aluminium tantalate in I4_1md; r²SCAN, averaged at 300 K; mean hole mass: 1.79 mₑ
Cu5LaP3 in Cmcm; r2SCAN; magnetic moment: 0.00 μB per atom
CaPb3Br8 in P-43m; r²SCAN+rVV10; volume: 32.2 Å³ per atom
SbOCl in Pnma; r²SCAN+D4; formation energy: -1.29 eV per atom; vs measured: SbOCl (P21/c): formation enthalpy = -374 kJ/mol, or -1.29 eV/atom (298.15 K)
lithium beryllium silicate in I-42m; r2SCAN; magnetic moment: 0.00 μB per atom
Tl4Na in P-3m1; r2SCAN; computed band gap: 0.00 eV
MgSrGe2O6 in R3; r2SCAN; electron effective mass: 0.36 electron masses
CuBS2 in I-42d, temperature: 300; Boltzmann equation in PBEsol; mean lattice thermal conductivity in PBEsol at 300 K: 12.5 W/(m K)
Sr3BiO in Pm-3m; PBE; formation energy: -1.47 eV per atom
ordered In0.5Ga0.5S in C2/m; r2SCAN; magnetic moment: 0.00 μB per atom
Na2TlAs in Fm-3m; r2SCAN; electronic permittivity: 28.88; lowest optical vibration: -11 cm⁻¹; highest vibration at Γ, with the longitudinal shift: 174 cm⁻¹; mean Born charge of Tl: 3.47 e; largest principal refractive index: 5.37
CaTc2P2 in I4/mmm; r2SCAN; magnetic moment: 0.00 μB per atom
LaSiH in Cmcm; r²SCAN+rVV10; volume: 17.9 Å³ per atom
beta1-AlCu3; r²SCAN+rVV10; density: 7.56 g/cm³; energy above competing phases: 18 meV/atom; cohesive energy: 4.21 eV/atom; states at Fermi level: 0.26 per eV per atom
ScAuSe2 in R-3m; r²SCAN+rVV10; magnetic moment: 0.00 μB per atom
NaVO3 in R-3; r²SCAN, harmonic; lowest optical phonon at Γ (negative if imaginary) by r2SCAN: 179 cm⁻¹; highest phonon at Γ without the LO shift by r2SCAN: 850 cm⁻¹; lowest phonon among the waves that double the cell (negative if imaginary) by r2SCAN: 73 cm⁻¹; most imaginary phonon (negative, or 0 if there is none) by r2SCAN: -67 cm⁻¹; top of the phonon spectrum by r2SCAN: 884 cm⁻¹
ordered PbHf0.5Ti0.5O3 in I4mm; a calculation of effective masses (r²SCAN on HSE06's structure, without spin-orbit coupling); mean hole mass in r2SCAN: 0.58 mₑ; density-of-states mass of the electrons: 2.38 mₑ; electron mass in the lightest direction: 0.73 mₑ; electron mass in the heaviest direction: 38.71 mₑ; electrons' distance to the next band at their edge: 0.70 eV; density-of-states mass of the holes: 1.01 mₑ
ReAlSi in P4/nmm, gap: HSE06, wavelength: 589, thickness: 500; r²SCAN with independent particles and HSE06's gap, at long wavelengths; long-wave refractive index by independent particles: 3.95; long-wave birefringence by independent particles: 0.237
ordered Na0.5Li0.5BeF3 in Pbca; r2SCAN; magnetic moment: 0.00 μB per atom
AlZnPtSc in F-43m; r2SCAN; density: 8.68 g/cm³; energy above competing phases: 91 meV/atom; cohesive energy: 4.55 eV/atom; states at Fermi level: 0.39 per eV per atom
Nb3CaBa2O9 in P-3m1; r²SCAN, from the optical spectrum; plasma energy of the free electrons: 4.45 eV
BePt3 in P4/mmm; r2SCAN; magnetic moment: 0.00 μB per atom
LuB2C in Pbam; r²SCAN+rVV10; spin polarisation of the current, negative for the minority spin: 0.0 %; root-mean-square Fermi velocity: 5.99 10⁵ m/s; lowest plasma frequency of any direction: 3.42 eV; resistivity times mean free path: 18.4 10⁻¹⁶ Ω m²; resistivity times mean free path, along the best axis: 13.0 10⁻¹⁶ Ω m²; resistivity times mean free path, along the worst axis: 28.8 10⁻¹⁶ Ω m²
Hg3O in P-1; r²SCAN+rVV10; computed band gap: 0.00 eV